compound & case & functional & remark & result \\
\hline
hydroxylated monoclinic-phase HfO2 (-111), OH site density 2.3 per nm² terminal plus 2.3 per nm² bridging & reaction Mo(CO)6 → Mo(CO)5* + CO (neutral ligand's displacement), slab model with a 1.31 nm² lateral cell & RPBE//r2SCAN+rVV10 & not checked against measurements & reaction energy with both reactants and products at infinite separation 1.57 eV; ΔE_rxn from the separated reactants to the adsorbed products, prior to desorption 1.78 eV; desorption energy of the volatile product -0.21 eV \\
a-InZnO (In:Zn = 1:5) & In atom (neighbours O at 2.09, 2.09, 2.10, 2.19 and 2.51 Å; nearest metal Zn at 3.16 Å; 4.92 Å from the defect) at an O vacancy (charge +1; the missing O was bonded to 2 In and 2 Zn; nearest metals In at 2.0 Å, Zn at 2.1 Å, In at 2.5 Å, Zn at 2.6 Å and Zn at 3.4 Å) & HSE06 on r2SCAN geometries & not checked against measurements; a learned potential made the glass; it may ionize in a larger cell; this method's Ga and In couplings were 30 to 70% too small in two measured radicals; the isotropic part lacks core polarization; this form is never the stable one in HSE06 & ¹¹⁵In hyperfine tensor average (Axx + Ayy + Azz)/3 76.3 MHz; ¹¹⁵In HFCC (smallest-magnitude principal component) 75.3 MHz; second-strongest principal hyperfine coupling to the indium-115 nucleus 75.4 MHz; largest-magnitude principal value of the ¹¹⁵In hyperfine tensor 78.2 MHz \\
Si(100)-(2×1), with one H on each dimer atom & band of the antisymmetric Ru-C stretch of CH bonded to two C and Ru (mixed with the skeletal bend at CH bonded to two C and Ru; one mode per cell) at the reacting site after the step Si-H* + RuCp2 → Si-Ru(C5H5)* + CpH, 1.2 nm² cell & r2SCAN+rVV10 & the product may have lower forms & mean bond distance of the stretching bonds 2.200 Å; bond-parallel Cartesian force constant k∥ between the two bonded atoms 6.2 eV/Å²; contribution of the assigned motion to the band 67 % \\
amorphous Si3N4 with 4.3 × 10¹⁴ F/cm² and 4.3 × 10¹⁴ NH/cm² & (dimethylamino)trimethylsilane adsorbed, 1.16 nm² supercell, gas pressure 10 Pa & transition-state theory on r2SCAN+rVV10 & not checked against measurements; one patch of a glass that a learned potential made; the slab has a lower form & common logarithm of the fraction of sites occupied by the intact molecule at equilibrium at 250 °C, disregarding reactions -7.5 \\
isolated neutral Rh–Re atom pair & state: lowest found, ratio: interaction energy / unscreened nuclear repulsion energy & scalar-relativistic r2SCAN & not checked against measurements; lacks spin-orbit coupling, which matters here & screening function of the repulsive pair potential at 1.8 Å 2.39e-06; screening function of the repulsive pair potential at 2 Å -9.88e-05; screening function of the repulsive pair potential at 2.2 Å -0.000131 \\
RuF5* + Si(CH3)3* → RuF4* + SiF(CH3)3* on Ru(0001) & - & optB88-vdW//rev-vdW-DF2 & this method puts whole depositions too far uphill & ΔEr (each adsorbed species calculated separately) -0.90 eV \\
amorphous InGaZnO_x (In/Ga/Zn molar ratio 5/1/6) & O atom (bonded to 2 In, 1 Ga and 1 Zn; 2.55 Å from the defect) at an O vacancy (charge +2; the missing O was bonded to 3 In and 1 Zn; nearest metals In at 2.4 Å, In at 2.5 Å, Zn at 2.7 Å, In at 2.9 Å and Zn at 3.1 Å) & DFT-r2SCAN & not checked against measurements; a learned potential made the glass; without the cell's charged background, about 0.2 eV higher per unit of positive charge; with the core hole its sign may differ & initial-state O 1s binding energy relative to the average for oxygen in the defect-free film 0.50 eV; initial-state contribution to the O 1s binding energy shift, referenced to the same atom with no defect present 0.24 eV \\
the reaction SiHCl3* → SiCl3* + H* on Ni/Si-terminated NiSi(111) precovered with 2.6 Si per nm² & 1.16 nm² cell & rev-vdW-DF2 & this method missed its lab check on clean surfaces' barriers & activation barrier relative to the adsorbed reactant 0.44 eV; apparent activation barrier, referenced to the gas-phase reactant 0.03 eV; change in transition-state energy from the clean surface, with both energies relative to the gas 0.14 eV \\